Compound	Symmetry	System	Functional	Remark	⁹¹Zr dipolar hyperfine term T (A∥ = a<sub>iso</sub> + 2T) [MHz]
monoclinic ZrO<sub>2</sub>	P2<sub>1</sub>/c	pair made of Ti incorporated on the Zr sublattice and Si incorporated on the Zr sublattice, charge -1, spin 1/2, about C1 symmetry, nucleus: Zr with 7 O at 2.07 to 2.25 Å, 3.37 Å from the atom with the most spin	r2SCAN on HSE06 geometries	hardly checked against measurements for such a metal; the isotropic part lacks core polarization; in a test radical the isotropic part was over 25% off the all-electron value	0.27